{"formula": "Sc3WZn2", "sg": "P4/mmm, No. 123", "xc": "DFT-r2SCAN", "density of electronic states g(E) within roughly 0.4 eV on either side of the Fermi level [states/eV per atom]": 1.031, "ω_max(Γ) of the simulation cell [cm⁻¹]": 259.6}
{"formula": "Au3Sn6BiSb2", "sg": "C2/m, No. 12", "xc": "DFT-PBEsol", "density of electronic states g(E) within roughly 0.4 eV on either side of the Fermi level [states/eV per atom]": 0.469}
{"formula": "NbV3Ni8", "sg": "Immm, No. 71", "case": "+1% biaxial strain in the (001) plane", "xc": "rVV10", "density of electronic states g(E) within roughly 0.4 eV on either side of the Fermi level [states/eV per atom]": 0.801}
{"formula": "SrPtAs", "sg": "Fdd2, No. 43", "xc": "DFT-PBEsol", "density of electronic states g(E) within roughly 0.4 eV on either side of the Fermi level [states/eV per atom]": 0.407}
{"formula": "Al2TaNbSe8", "sg": "Immm, No. 71", "xc": "DFT-HSE06", "density of electronic states g(E) within roughly 0.4 eV on either side of the Fermi level [states/eV per atom]": 0.142}
{"formula": "CoNi3", "sg": "C2/m, No. 12", "measured": "CoNi3 (Fm-3m): ordered moment 1.9 μB (for Co, neutron diffraction)", "xc": "DFT-r2SCAN", "density of electronic states g(E) within roughly 0.4 eV on either side of the Fermi level [states/eV per atom]": 1.062, "spin polarization P close to the Fermi level [%]": -72.88, "largest on-site spin moment [μB]": 1.943}
{"formula": "Fe3N2", "sg": "I4/mmm, No. 139", "xc": "WC", "remark": "not the ground state", "density of electronic states g(E) within roughly 0.4 eV on either side of the Fermi level [states/eV per atom]": 1.176, "largest on-site spin moment [μB]": 2.383}
{"formula": "TiCoGe", "sg": "P-6m2", "xc": "DFT-r2SCAN", "density of electronic states g(E) within roughly 0.4 eV on either side of the Fermi level [states/eV per atom]": 0.581, "spin polarization P close to the Fermi level [%]": 7.13, "ω_max(Γ) of the simulation cell [cm⁻¹]": 311.4, "largest on-site spin moment [μB]": 0.873}
{"formula": "Ta8AlGaGe2", "sg": "P422, No. 89", "case": "+2.4% biaxial strain in the (001) plane, other dimensions held", "xc": "DFT-HSE06", "density of electronic states g(E) within roughly 0.4 eV on either side of the Fermi level [states/eV per atom]": 0.449, "strain energy per atom [meV/atom]": 28.87, "mean biaxial stress (tension positive) [GPa]": 10.84}
{"formula": "YSc3C2", "sg": "R-3m", "xc": "MS-B86bl", "density of electronic states g(E) within roughly 0.4 eV on either side of the Fermi level [states/eV per atom]": 0.663, "mixing enthalpy with respect to R-3m Y2C and R-3m Sc2C [meV/atom]": 18.75}
{"formula": "Mg8Ni3Rh", "sg": "C2/m, No. 12", "xc": "DFT-r2SCAN", "density of electronic states g(E) within roughly 0.4 eV on either side of the Fermi level [states/eV per atom]": 0.424, "ω_max(Γ) of the simulation cell [cm⁻¹]": 325.7, "mixing enthalpy with respect to I4/mmm Mg2Rh and I4/mmm Mg2Ni [meV/atom]": -0.686}
{"formula": "Ir6Zn3ZrAl2", "sg": "Immm, No. 71", "case": "+1.5% biaxial strain in the (100) plane", "xc": "r2SCAN+SOC", "density of electronic states g(E) within roughly 0.4 eV on either side of the Fermi level [states/eV per atom]": 0.240}
{"formula": "Ti7MnGe4", "sg": "C2/m, No. 12", "case": "+0.8% biaxial strain in the (001) plane", "xc": "DFT-PBEsol", "density of electronic states g(E) within roughly 0.4 eV on either side of the Fermi level [states/eV per atom]": 0.735, "strain energy per atom [meV/atom]": 2.166, "mean biaxial stress (tension positive) [GPa]": 2.735}
{"formula": "Ag4CuAu3As4", "sg": "I-42m, No. 121", "xc": "DFT-r2SCAN", "density of electronic states g(E) within roughly 0.4 eV on either side of the Fermi level [states/eV per atom]": 0.360, "C11 [GPa]": 99.83, "C12 [GPa]": 83.64, "C13 [GPa]": 87.51, "C33 [GPa]": 155.9, "C44 [GPa]": -3.67}
{"formula": "Sn3TeSe8", "sg": "R-3m", "case": "+2.25% shear strain between [11-20] and [0001]", "xc": "optB88-vdW", "density of electronic states g(E) within roughly 0.4 eV on either side of the Fermi level [states/eV per atom]": 0.180}
{"formula": "HfZrTi2Ta4Ge4", "sg": "Amm2, No. 38", "xc": "rev-vdW-DF2", "density of electronic states g(E) within roughly 0.4 eV on either side of the Fermi level [states/eV per atom]": 0.562}
{"formula": "Au4Ag2ZnCd", "sg": "I4/mmm, No. 139", "xc": "AM05", "density of electronic states g(E) within roughly 0.4 eV on either side of the Fermi level [states/eV per atom]": 0.280}
{"formula": "ZrTi5Sn2", "sg": "I4/mmm, No. 139", "xc": "WC", "density of electronic states g(E) within roughly 0.4 eV on either side of the Fermi level [states/eV per atom]": 1.449}
{"formula": "Y2CrN", "sg": "C2/m, No. 12", "xc": "DFT (LDA)", "density of electronic states g(E) within roughly 0.4 eV on either side of the Fermi level [states/eV per atom]": 0.865, "spin polarization P close to the Fermi level [%]": -11.07, "largest on-site spin moment [μB]": 3.654}
{"formula": "Y2Co4SiGeAs2", "sg": "Amm2, No. 38", "xc": "r2SCAN+rVV10", "density of electronic states g(E) within roughly 0.4 eV on either side of the Fermi level [states/eV per atom]": 0.488, "spin polarization P close to the Fermi level [%]": 3.73, "largest on-site spin moment [μB]": 0.827, "mixing enthalpy with respect to I4mm YCo2SiAs and I4mm YCo2GeAs [meV/atom]": -0.533}
{"formula": "9R-BaRuO3", "case": "-1.2% uniaxial strain along [11-20]", "xc": "DFT-PBEsol", "remark": "doubtful: the average over energy may be far from the value at the Fermi level itself, and can even change the other way", "density of electronic states g(E) within roughly 0.4 eV on either side of the Fermi level [states/eV per atom]": 0.586}
{"formula": "Ta2NbV3", "sg": "R-3m", "xc": "DFT-HSE06", "density of electronic states g(E) within roughly 0.4 eV on either side of the Fermi level [states/eV per atom]": 0.779, "Hill-averaged shear modulus G_H [GPa]": 50.35, "isotropic Young's modulus in the Voigt–Reuss–Hill (VRH) scheme [GPa]": 140.2, "ω_max(Γ) of the simulation cell [cm⁻¹]": 362.1, "mixing enthalpy with respect to Fd-3m TaV2 and Fd-3m TaNb2 [meV/atom]": 15.36, "Poisson's ratio (Voigt–Reuss–Hill average)": 0.392}
{"formula": "CoWMo6", "sg": "C2/m, No. 12", "xc": "DFT (LDA)", "remark": "not the ground state", "density of electronic states g(E) within roughly 0.4 eV on either side of the Fermi level [states/eV per atom]": 0.929, "spin polarization P close to the Fermi level [%]": -9.32, "largest on-site spin moment [μB]": 1.119}
{"formula": "Pt3Se8", "sg": "R-3", "xc": "DFT-HSE06", "density of electronic states g(E) within roughly 0.4 eV on either side of the Fermi level [states/eV per atom]": 0.299, "Hill-averaged shear modulus G_H [GPa]": 37.52, "isotropic Young's modulus in the Voigt–Reuss–Hill (VRH) scheme [GPa]": 96.90, "C11 [GPa]": 134.2, "C12 [GPa]": 64.48, "C13 [GPa]": 50.20}